Relaxed structures from a DFT study of Hf on Al's site next to Zn on Al's site in AlN (P63mc)

They can include metastable forms, forms that only their symmetry keeps from distorting, and reference structures, such as a clean host or a free molecule. Many lattices were held, and may come from another functional. Learned potentials proposed many of the starting structures, and made any amorphous part.

A supercell with the defect (78 Al, 1 Hf, 80 N and 1 Zn atoms), relaxed in r2SCAN:
160
Lattice="-12.4285 0 0 6.2142 -5.3817 9.9579 -1.5536 13.4542 0" pbc="T T T"
Al -12.426 1.798 0.01
Al -9.317 1.796 0
Al -6.209 1.797 0.017
Al -3.109 1.794 0.018
Al -4.665 4.485 0.009
Al -1.551 4.487 0.006
Al -10.876 9.868 0.018
Al -6.212 12.56 0.018
Al -3.114 12.556 0.008
N -10.889 -0.883 1.886
N -7.755 -0.885 1.891
N -4.66 -0.914 1.925
N -1.558 -0.896 1.905
N -9.323 1.795 1.901
N -6.223 1.806 1.921
N -3.094 1.801 1.922
N -0.001 1.8 1.905
N -10.876 4.479 1.896
N -7.767 4.481 1.897
N -4.661 4.486 1.907
N -1.555 4.48 1.899
N -9.319 7.156 1.883
N -6.215 7.174 1.898
N -3.111 7.173 1.891
N -0.006 7.155 1.881
N -7.757 9.868 1.886
N -4.664 9.866 1.89
N -1.573 9.873 1.881
N -10.88 9.865 1.966
Al -9.282 8.941 2.436
Al -0.053 8.94 2.439
Al -10.876 11.713 2.437
Al -10.88 0.911 2.487
Al -7.764 0.911 2.492
Al -4.659 0.897 2.469
Al -1.553 0.9 2.497
Al -9.32 3.589 2.488
Al -6.213 3.591 2.497
Al -3.108 3.587 2.498
Al -0.004 3.591 2.494
Al -10.876 6.27 2.477
Al -7.761 6.268 2.485
Al -4.661 6.277 2.492
Al -1.567 6.267 2.483
Al -6.206 8.967 2.483
Al -3.122 8.964 2.478
Al -7.766 11.658 2.49
Al -4.66 11.655 2.496
Al -1.56 11.664 2.48
N -9.324 -1.644 4.338
N -9.201 8.894 4.337
N -0.147 8.884 4.332
N -6.225 -1.801 4.396
N -3.104 -1.799 4.396
N 0.005 -1.789 4.376
N -7.759 0.929 4.392
N -4.662 0.893 4.385
N -1.552 0.898 4.396
N 1.542 0.932 4.386
N -9.32 3.596 4.388
N -6.206 3.592 4.397
N -3.116 3.58 4.396
N -0.007 3.599 4.393
N -1.588 6.246 4.373
N -7.748 6.254 4.387
N -4.663 6.273 4.391
N 1.557 6.281 4.372
N -6.196 8.96 4.383
N -3.144 8.956 4.369
Hf 1.539 9.861 4.927
Al -4.657 -0.896 4.974
Al -1.555 -0.894 4.985
Al -7.739 -0.84 4.99
Al 1.518 -0.838 4.984
Al -9.322 1.807 4.98
Al -6.2 1.806 4.978
Al -3.112 1.789 4.978
Al -0.011 1.811 4.983
Al -7.758 4.471 4.985
Al -4.658 4.485 4.987
Al -1.571 4.472 4.99
Al 1.552 4.484 4.981
Al -9.293 7.117 4.982
Al -0.042 7.104 4.984
Al -6.206 7.168 4.983
Al -3.116 7.17 4.982
Al -7.711 9.861 4.99
Al -4.662 9.863 4.988
Al -1.632 9.867 4.985
N -0.099 -3.528 6.834
N -0.001 7.056 6.832
N -6.195 -3.592 6.881
N -3.121 -3.589 6.882
N 3.221 -3.521 6.919
N -7.756 -0.875 6.881
N -4.661 -0.899 6.874
N -1.56 -0.879 6.879
N 1.556 -0.891 6.876
N -6.209 1.802 6.882
N -3.113 1.794 6.882
N 0 1.797 6.879
N 3.108 1.792 6.878
N -7.764 4.481 6.886
N -4.662 4.487 6.89
N -1.569 4.465 6.888
N 1.564 4.471 6.876
N -9.318 7.175 6.875
N -6.213 7.172 6.885
N -3.111 7.175 6.883
Al -6.211 -1.794 7.469
Al -3.104 -1.794 7.465
Al -0.009 -1.796 7.469
Al 3.117 -1.754 7.505
Al -7.762 0.911 7.47
Al -4.661 0.892 7.464
Al -1.556 0.903 7.466
Al 1.551 0.903 7.472
Al -6.209 3.591 7.477
Al -3.115 3.583 7.478
Al 0 3.591 7.465
Al 3.107 3.583 7.468
Al -7.767 6.275 7.47
Al -4.656 6.279 7.478
Al -1.55 6.271 7.467
Al 1.545 6.272 7.467
Zn -0.039 8.946 7.516
Al -6.205 8.967 7.477
Al -3.108 8.979 7.47
Al 3.143 8.96 7.506
N -4.659 -4.48 9.373
N -1.553 -4.478 9.372
N 4.671 -4.486 9.389
N -6.215 -1.794 9.367
N -3.106 -1.793 9.366
N 0.001 -1.79 9.371
N 3.109 -1.782 9.388
N -4.662 0.891 9.362
N -1.551 0.898 9.365
N 1.552 0.897 9.368
N 4.659 0.898 9.365
N -6.212 3.59 9.386
N -3.114 3.587 9.389
N 0.001 3.586 9.364
N 3.105 3.584 9.364
N -7.772 6.282 9.366
N -4.66 6.278 9.389
N -1.551 6.278 9.369
N 1.555 6.278 9.37
N 1.556 -4.484 9.521
Al -6.215 1.784 9.946
Al -3.106 1.781 9.945
Al -1.546 4.49 9.945
Al 4.649 4.489 9.945
Al -6.222 7.183 9.949
Al -3.093 7.187 9.948
Al -4.66 -0.902 9.954
Al -1.551 -0.899 9.954
Al 0 1.794 9.955
Al 3.104 1.792 9.954
Al 1.552 4.487 9.951
